Computed values

Within DD-PBE0 on HSE06 geometries, lutetium replacing hafnium complexed with yttrium replacing hafnium in monoclinic hafnium dioxide (space group P2₁/c, No. 14) (charge -1, spin 1/2, about C1 symmetry, nucleus: O with 3 Hf at 2.05 to 2.16 Å, 2.65 Å from the atom with the most spin) (remark: this charge is never the stable one) is found to have an isotropic part of the ¹⁷O hyperfine tensor of -15.2 MHz, a ¹⁷O anisotropic HFCC A_aniso (A∥ = A_iso + 2A_aniso) of -15.3 MHz, a ¹⁷O CQ of -1.64 MHz and a N↑ − N↓ in the atom's Voronoi cell of 0.089 electrons.